Simulation summary

We ran r²SCAN on copper at the (110) twist boundary (Σ3) of bcc molybdenum (replacing Mo, 1.19 solute atoms per nm²) and found that its shortest Cu–Mo interatomic distance is 2.67 Å, its Q_Bader of solute Cu is -0.41 e and its grain boundary expansion relative to the clean boundary, measured along the boundary normal is -0.03 Å.